Calculated properties

PBEsol predicts that Cd3ZnTeSe3 in Amm2 has a hole mass (harmonic mean over directions) of 0.147 m_e and an energy of mixing from Cd3ZnTe4 and Cd3ZnSe4 in the Amm2 structure of -2.060 meV/atom.
PBE gives ordered Mg0.75Zn0.25SiN2 in P1 a hole mass (harmonic mean over directions) of 1.221 m_e and an energy of mixing from ZnSiN2 and MgSiN2 in the Pna21 structure of -2.078 meV/atom.